Simulation summary

An O atom (bonded to 1 In and 2 Ga; 3.03 Å from the defect) at interstitial H (charge -1; as a hydroxyl; nearest metals Ga at 2.2 Å, Zn at 2.3 Å, Ga at 2.7 Å, Ga at 2.7 Å and In at 3.0 Å) in non-crystalline InGaZnO4 was studied in r2SCAN (remark: not checked against measurements; a learned potential made the glass; metals trap two of the electrons, and in HSE06 such forms are almost never as stable as charge +1; without the cell's charged background, about 0.2 eV higher per unit of positive charge; with the core hole its sign may differ), where its initial-state O 1s core-level binding energy shift relative to the O average in the defect-free film equals -0.22 eV and its initial-state chemical shift of the O 1s XPS binding energy from the same atom's defect-free value equals 0.07 eV.